Crystal  Case  Method  Remark  Result
unsupported (101) thin film of polar orthorhombic HfO₂ (space group Pmn21) with a thickness of 6 metal-atom layers  indexed on a 3.4 × 5.1 × 3.8 Å cell, with 1 × (OH⁻ added on the positive face and H⁺ added on the negative face) per 26 Å² cell, faces named by its polarization as cut  PBEsol on r2SCAN+rVV10 geometries  not checked against measurements; the film left that phase as it relaxed, and what it became depends on the search  slab energy in excess of the bulk crystal and free H₂O at 0 K, divided by the total area of both surfaces 1.251 J/m²; relative energy ΔE taking the bulk m-phase (P21/c) and isolated H₂O at 0 K as zero 455.2 meV per cation
Pca2_1 ZrO₂ (011) slab in vacuum (3 cation layers)  polar axis [001], no adsorbates, faces labeled by the initial (as-cut) polarization direction  one-shot HSE06 on r2SCAN+rVV10 orbitals and geometries  not checked against measurements; the film left that phase as it relaxed, and what it became depends on the search  slab energy in excess of the bulk crystal divided by the total area of both surfaces 1.299 J/m²; energy with respect to the bulk monoclinic (P21/c) phase 1085.2 meV per cation